With DFT-r2SCAN, we obtain for tetragonal LaMgGeSi (I41/amd, no. 141) an average volume per atom of 22 A^3/atom. With r2SCAN+rVV10, we obtain for orthorhombic sodium silver antimonide (Na3Ag4Sb4) (Immm, no. 71) an average volume per atom of 24 A^3/atom. Calculations on cubic scandium rhodium telluride (ScRhTe) (F-43m, no. 216) with r2SCAN+rVV10 yield an average volume per atom of 20 A^3/atom. With DFT-r2SCAN, we obtain for orthorhombic intermetallic Ti3Cu4Ga4 (Immm, no. 71) an average volume per atom of 14 A^3/atom.